First-principles data

the reaction Ir(C2H4)2(Cp)* → Ir(cyclo[CCHCHCHCH])(C2H4)2* + H* on Ir(211) precovered with 7.7 NH per nm² (periodic surface cell of 1.82 square nanometres) was studied in optB88-vdW//rev-vdW-DF2 (remark: the same calculation in rev-vdW-DF2 missed its lab check on clean surfaces' barriers; it binds differently on the clean surface), where its transition-state destabilisation relative to the clean surface, both energies referenced to the gas (positive = less stable) equals 3.05 eV.
Within rev-vdW-DF2, the reaction Rh(acac)(cod)* → Rh(cod)* + acac* on Rh(211) precovered with 1.1 acac per nm² (1.78 nm² cell, acac: acetylacetonate, cod: 1,5-cyclooctadiene) (remark: this method missed its lab check on clean surfaces' barriers; the barrier may be far too high, as the path may not begin at the reactant's lowest pose; the clean surface was searched harder than the layer) is found to have a transition-state destabilisation relative to the clean surface, both energies referenced to the gas (positive = less stable) of 1.38 eV.
Within RPBE//rev-vdW-DF2, the reaction (CH3)2NNH2* → CH3N(CH2)NH2* + H* on Mo(110) precovered with 2.3 (Cp) per nm² (1.75 nm² cell) (remark: the clean surface's cell may differ in width) is found to have a transition-state destabilisation relative to the clean surface, both energies referenced to the gas (positive = less stable) of 1.10 eV.
Within RPBE//rev-vdW-DF2, the reaction NH3* → NH2* + H* on Ru(0001) precovered with 1.9 (MeCp) per nm² (1.59 nm² cell) (remark: the clean surface's cell may differ in width) is found to have a transition-state destabilisation relative to the clean surface, both energies referenced to the gas (positive = less stable) of 0.14 eV.